Task: estimate the PBEsol on HSE06 geometries result for an O vacancy with added F (charge +1; 0.4 Å into the orthorhombic Hf0.5Zr0.5O2 from the interface; nearest its centre are F at 0.0 Å, Zr at 2.1 Å and Hf at 2.1 Å) in a stack of interface model of orthorhombic Hf0.5Zr0.5O2(100) on a-SiO2 (remark: atoms' shifts narrowly missed their lab check; one small model of the interface; the alloy is an ordered stand-in).
Answer: initial-state O 1s binding energy shift due to the defect, for a single atom 3.3 Å from the defect centre 0.19 eV, defect-induced ΔEB(O 1s) (initial state, averaged over 2 atoms 3.6 Å from the defect center) 0.15 eV and initial-state Si 2p binding energy shift due to the defect, for a single atom 3.7 Å from the defect centre 0.18 eV

Task: estimate the PBEsol on HSE06 geometries result for an O vacancy (charge +2; 2.6 Å into the amorphous In2O3 from the interface; nearest its centre are O at 2.0 Å, In at 2.1 Å and O at 2.3 Å) in a stack of HfO2 on In2O3 (both amorphous) (remark: atoms' shifts narrowly missed their lab check; one small model of the interface; includes a wider rearrangement of the stack).
Answer: defect-induced O 1s core-level binding energy shift (initial-state approximation, single atom at 2.5 Å from the defect centre, higher-valued of 2 groups there) 0.50 eV, initial-state In 3d binding energy shift due to the defect, for a single atom 2.5 Å from the defect centre 0.21 eV, initial-state O 1s binding energy shift due to the defect, for a single atom 2.8 Å from the defect centre 0.42 eV, initial-state O 1s binding energy shift due to the defect, for a single atom 3.5 Å from the defect centre 0.40 eV, initial-state ΔBE(O 1s) due to the defect (single atom, lower ΔBE of 2 site types 3.6 Å from defect center) 0.23 eV and defect-induced O 1s core-level binding energy shift (initial-state approximation, single atom at 3.6 Å from the defect centre, higher-valued of 2 groups there) 0.58 eV

Task: estimate the PBEsol on HSE06 geometries result for interstitial H (charge +1; 4.8 Å into the amorphous SiO2 from the interface; nearest its centre are H at 0.0 Å, O at 1.0 Å and O at 1.4 Å) in a stack of SiO2 on Si0.75Ge0.25(001) strained to Si (remark: atoms' shifts narrowly missed their lab check; one small model of the interface; the alloy is an ordered stand-in).
Answer: initial-state O 1s binding energy shift due to the defect, for a single atom 3.3 Å from the defect centre 1.06 eV and defect-induced ΔEB(O 1s) (initial state, averaged over 3 atoms 3.4 Å from the defect center) 0.93 eV

Q: What does PBEsol on r2SCAN geometries give for an O vacancy (4.4 Å into the monoclinic HfO2(010) from the electrode's outer plane; nearest its centre are Hf at 2.1 Å, Hf at 2.1 Å and Hf at 2.1 Å) in a stack of TiN(001)/HfO2(010)/TiN(001) heterostructure with HfO2 in the monoclinic phase (remark: atoms' shifts narrowly missed their lab check; one small model of the interface; the stack has a lower, rebuilt form)?
A: The initial-state O 1s binding energy shift due to the defect, for a single atom 3.7 Å from the defect centre is 0.01 eV, the initial-state Hf 4f binding energy shift due to the defect, for a single atom 3.8 Å from the defect centre is -0.02 eV and the initial-state O 1s binding energy shift due to the defect, for a single atom 3.8 Å from the defect centre is -0.05 eV.